Simulation summary

We ran r2SCAN on Sr5B4TeO14 (P4/mnc) and found that its root-mean-square displacement of Sr along one axis at 0 K is 0.046 Å, its root-mean-square displacement of B along one axis at 0 K is 0.053 Å, its root-mean-square displacement of Te along one axis at 0 K is 0.032 Å and its root-mean-square displacement of O along one axis at 0 K is 0.062 Å.
We ran r2SCAN on MgMnN2 (R-3m) (at 600 K) and found that its heat-carrier mean free path (median) is 15 nm, its median velocity of the phonons responsible for heat conduction is 4.8 km/s and its median lifetime of heat-carrying phonons is 3.0 ps.